According to DFT-r2SCAN, La6RhIr2Pt in R3 has a 15 component of the elastic stiffness tensor in Voigt notation of -1.5 GPa.
At the r2SCAN+rVV10 level, C18H14Br4 in P-1 shows a hull distance of 226 meV per atom, a cohesion energy of 4.85 eV atom⁻¹ and a density ρ of 2.20 g/cc.
According to r2SCAN+U shifted to the HSE06 gap, CdNiF5 in C2/c has an absorption threshold for vertical transitions at α = 1 μm⁻¹ of 3.24 eV, a theoretical absorption onset energy minus bandgap of 0.25 eV, an absorption threshold for vertical transitions at α = 10 μm⁻¹ of 4.18 eV, a direct absorption coefficient at 589 nm of 0.00 per μm and an ideal PCE at 0.5 μm absorber thickness (direct transitions only) of 2.2 %.
According to r2SCAN + SOC, VRh4CuGa2 in P4/mmm has a mL(V) with spins along the c direction of 0.006 Bohr magnetons and a V orbital moment for magnetization along the a axis of -0.003 Bohr magnetons.
According to DFT-r2SCAN, NaSrBeF5 in C2/c has a DOS effective mass md* of the conduction band of 0.58 m_0, an effective density of states at the conduction band edge at 300 K of 1.1e+19 cm^-3, a splitting between the lowest and second-lowest conduction bands of 1.89 eV, an effective hole mass for density of states calculations of 35 m_0, a hole effective density of states (Nv) at 300 K of 5.2e+21 cm^-3 and an energy separation between the two highest valence bands of 0.00 eV.
According to r2SCAN+rVV10, Cs2ZrAg2Po4 in C222 has an average Bader charge of Cs of 0.76 e, an average Bader charge of Zr of 1.59 e, an average Bader charge of Ag of -0.05 e and an average Bader charge of Po of -0.75 e.
At the r2SCAN+rVV10 level, erbium tribromide (ErBr3) in C2/m shows an electron effective mass parallel to the layers of 0.89 m_0, a DOS effective mass md* of the conduction band of 1.2 m_0, an effective density of states at the conduction band edge at 300 K of 3.4e+19 cm^-3, a splitting between the lowest and second-lowest conduction bands of 0.21 eV, a hole effective mass mh* of 1.7 m_0 and a mh* (∥ layers) of 4.2 m_0.
At the DFT-r2SCAN level, the 99Ru Mössbauer spectrum of CeRu2P2 in I4/mmm shows a δ(Ru) relative to metallic Ru of -0.44 mm/s, a signed quadrupole coupling constant (QCC) of Ru of 0.00 mm/s, an electric field gradient Vzz at Ru of 0.055 ×10²¹ V/m² and a Ru-site field-gradient asymmetry parameter of 0.00.